DFT results

wurtzite-type AlN with indium substituted on 8.33% and gadolinium on 8.33% of the cation sites, stress-free, Al40In4Gd4N48 SQS supercell, one configuration by DFT (r2SCAN) (remark: the same calculation in r2SCAN+rVV10 missed its lab check) -> ε∞ perpendicular to c 4.72, ion-clamped dielectric constant parallel to c 4.87
wurtzite-type AlN with strontium substituted on 12.5% and hafnium on 12.5% of the cation sites, stress-free, Al36Sr6Hf6N48 SQS supercell, one configuration by DFT (PBEsol) (remark: the same calculation in r2SCAN+rVV10 missed its lab check) -> ε∞ perpendicular to c 5.42, ion-clamped dielectric constant parallel to c 5.62